First-principles data

Task: estimate the r²SCAN + T-matrix result for a F substitutional on C (F_C) in beta-carborundum (charge +1, F relaxed off the site) (remark: not checked against measurements; the defect's scattering is probably a little low; a weak resonance can come from the cell's size; its structure depends on the supercell's size).
Answer: resonant phonon-scattering frequency 5.3 THz